First-principles data

Crystal, Symmetry, Case, Method, Remark, Highest-frequency Γ mode without LO–TO splitting [cm^-1]
LiLuNiGe, "F-43m, no. 216", -, MACE-MPA-0 (machine-learned potential), without LO-TO splitting, 442
Co2PdCu2, "C2/m, no. 12", -, PET-OMat-S (machine-learned potential), without LO-TO splitting, 250
Sc2Rh4SnGe, "P4/nmm, no. 129", -, DFT (PBEsol), without LO-TO splitting, 296
C10H24Cu2N4O8, "P-1, no. 2", at 1 GPa, r2SCAN+D3(BJ), not the ground state; without LO-TO splitting, 3189
C13H16Ru, "P-1, no. 2", at 4 GPa, rVV10, without LO-TO splitting, 3170
Y3Hg2Al7, "R-3m, no. 166", -, PET-MAD-S 1.6 (machine-learned potential), without LO-TO splitting, 371
Hf2ZnAl, "Pmmm, no. 47", -, DFT (PBEsol), without LO-TO splitting, 294
Co2PtIr2Al3, Pmm2, -, MACE-MPA-0 (machine-learned potential), without LO-TO splitting, 350
CrVNbN3, "I4mm, no. 107", -, DFT (PBEsol), doubtful; without LO-TO splitting, 669
HfRu3N4, "C2/m, no. 12", -, PET-MAD-S 1.6 (machine-learned potential), without LO-TO splitting, 627
KNaTa2O6, "Amm2, no. 38", at 7.5 GPa, DFT (PBEsol), without LO-TO splitting, 929
GdBi2O4Cl, "P4/mmm, no. 123", "-3% biaxial strain in the (001) plane, other dimensions held", DFT (PBEsol), without LO-TO splitting, 558
LaAlGeN2O2, P3m1, -, MACE-MPA-0 (machine-learned potential), without LO-TO splitting, 901
Tl2Ga2SeTe3, "Fmm2, no. 42", -, PET-MAD-S 1.6 (machine-learned potential), without LO-TO splitting, 246
VCr7, "P4/mmm, no. 123", -, HSE06 hybrid DFT, without LO-TO splitting, 386
Pt3Ag5, "R-3m, no. 166", -, DFT (PBEsol), without LO-TO splitting, 206
Cd4SSeTe2, "Cmmm, no. 65", -, PET-OMAD-S (machine-learned potential), without LO-TO splitting, 175
ZrTa3O6, "R-3, no. 148", -, MACE-MPA-0 (machine-learned potential), without LO-TO splitting, 680
C10H16N2O2, P-1, at 1 GPa, rVV10, doubtful: the cell isn't fully relaxed; without LO-TO splitting, 3331
Cs2HfO3, "Cmce, no. 64", -, r2SCAN meta-GGA, without LO-TO splitting, 841
La2RhNiB2N2, "P-4m2, no. 115", -, PET-OMat-S (machine-learned potential), without LO-TO splitting, 936
MgSn3, "Pm-3m, no. 221", -, DFT (PBEsol), without LO-TO splitting, 150
Ag2ClI, "P3m1, no. 156", -, DFT (PBEsol), without LO-TO splitting, 187
CH3SiNO, "Pnma, no. 62", -, rVV10, without LO-TO splitting, 2280